Sr2FeCuO6 [#148] | MACE-MPA-0 (machine-learned potential) (remark: doubtful) | Voigt–Reuss–Hill shear modulus: 60.90 GPa | VRH Young's modulus: 156.0 GPa | C11: 200.8 GPa | C12: 78.76 GPa | C13: 76.02 GPa | C33: 204.5 GPa
PtAgCu2 [#99] | MACE-MPA-0 (machine-learned potential) | Voigt–Reuss–Hill shear modulus: 44.44 GPa | VRH Young's modulus: 120.1 GPa | C11: 213.7 GPa | C12: 72.36 GPa | C13: 123.7 GPa | C33: 147.5 GPa
Cd2PCl2 [#12] | MACE-MPA-0 (machine-learned potential) (remark: doubtful: it relaxed to a cell whose proportions differ from the given one's by over 8%; without LO-TO splitting) | highest optical phonon frequency at Γ: 424 cm^-1
K6S2Se [#139] | DFT-PBEsol (remark: doubtful) | orientationally averaged effective hole mass (harmonic average): 3.101 m_0
LaAg2Al2 [#139], pressure: 3 GPa | DFT-HSE06 (remark: without LO-TO splitting) | highest optical phonon frequency at Γ: 361 cm^-1
K4CuP2S8 [P-1] | DFT-r2SCAN | formation energy from the elements: -0.97 eV atom⁻¹
RaMgSbH [#156] | DFT-PBEsol | elastic Debye temperature θD: 224.8 K
WRu2Cu [#63] | DFT-PBEsol | DOS within ~0.2 eV of EF: 0.928 states/eV per atom | Voigt–Reuss–Hill shear modulus: 103.0 GPa | VRH Young's modulus: 277.1 GPa | Hill-averaged Poisson ratio: 0.345 | longitudinal wave speed cL in a polycrystal: 5.590 km/s | shear sound speed (polycrystalline): 2.719 km/s
HfMoP [#189] | BEEF-vdW | volume per atom: 15.7 Å³/atom
Ca2GaNbO6 [#87] | DFT-PBEsol (remark: without LO-TO splitting) | highest optical phonon frequency at Γ: 828 cm^-1
Ca2RuIrGaSi [#25], +4.5% [010]/[100] shear strain | DFT-r2SCAN | DOS within ~0.2 eV of EF: 0.272 states/eV per atom | energy relative to the unstrained structure: 9.983 meV/atom | shear stress: 3.451 GPa
HfSeH2 [R3m] | DFT-PBEsol | C44: 57.68 GPa | Hill-averaged Poisson ratio: 0.228 | longitudinal wave speed cL in a polycrystal: 4.879 km/s | shear sound speed (polycrystalline): 2.897 km/s | elastic Debye temperature θD: 422.3 K
V2PdGa [P4/mmm] | MACE-MPA-0 (machine-learned potential) (remark: without LO-TO splitting) | highest optical phonon frequency at Γ: 208 cm^-1
LiAcPH [#129] | DFT-r2SCAN | volume per atom: 18.5 Å³/atom
Ca2MoO5 [#5], pressure: 3 GPa | DFT-PBEsol (remark: without LO-TO splitting) | highest optical phonon frequency at Γ: 805 cm^-1
LiZnP [F-43m] | DFT-PBEsol | Voigt–Reuss–Hill shear modulus: 55.02 GPa | VRH Young's modulus: 130.9 GPa | C11: 135.3 GPa | C12: 37.79 GPa | C44: 59.64 GPa